DFT results

| Formula | Case | Method | Remark | Oxygen-17 quadrupolar coupling C_Q [MHz] |
|---|---|---|---|---|
| a-InGaZnO$_4$ cooled at a rate of 3 × 10¹² K/s | O atom (bonded to 1 In, 2 Ga and 1 Zn at 1.87 to 2.51 Å), pristine, quenched model 3 | LAK on r²SCAN geometries | such values missed their lab check; a learned potential made the glass | 3.72 |